First-principles data

At the rev-vdW-DF2 level, substitutional Sn at the Si site 4.9 Å below the Ni/Si-terminated NiSi(111) surface (crystal axes b, a, c in order of increasing length) (remark: this method missed its lab check on pure metals) shows an E_sub (Sn replacing Si, solid α-Sn and solid Si references) of 1.21 eV.
According to RPBE on rescaled rev-vdW-DF2 geometries, Mo(100) with one top-layer Mo atom replaced by F (F moves off-site on relaxation) (remark: the same calculation in rev-vdW-DF2 missed its lab check on pure metals; metastable, as the impurity lies lower away from the site) has a substitution energy of F for Mo (F referenced to gas-phase HF minus ½ H2, Mo to solid Mo) of -0.17 eV and an energy change on moving the impurity to this site from an equivalent site 4.6 Å below the surface of -4.59 eV.
At the BEEF-vdW on rescaled rev-vdW-DF2 geometries level, Ga in place of one Si atom 2.7 Å below the Si-terminated hexagonal MoSi2(10-11) surface (remark: the same calculation in rev-vdW-DF2 missed its lab check on pure metals) shows an E_form(Ga_Si) with respect to GaH3(g) − 3/2 H2(g) and solid Si of -0.76 eV and an energy change on moving the impurity to this site from an equivalent site 4.5 Å below the surface of 0.00 eV.
At the BEEF-vdW on rescaled rev-vdW-DF2 geometries level, substitutional Pt on the Si site 2.8 Å below the Si/Ti-terminated C54-TiSi2(131) surface (unit cell with a < b < c) (remark: the same calculation in rev-vdW-DF2 missed its lab check on pure metals) shows a ΔE_sub (Pt from Pt(s), Si to Si(s)) of 0.39 eV and an energy change on moving the impurity to this site from an equivalent site 4.6 Å below the surface of -0.48 eV.
At the RPBE on rescaled rev-vdW-DF2 geometries level, one O solute atom at a top-plane substitutional site of the Rh(211) stepped surface (O moves off-site on relaxation) (remark: the same calculation in rev-vdW-DF2 missed its lab check on pure metals) shows an E_sub (O from H2O(g) − H2(g), Rh to Rh(s)) of 0.78 eV and an energy change on moving the impurity to this site from an equivalent site 4.5 Å below the surface of -3.08 eV.